First-principles data

formula  space group  case  functional  γ_surf [J/m2]
Ca2GeSe4  Pnma  (201) face  r2SCAN meta-GGA  0.50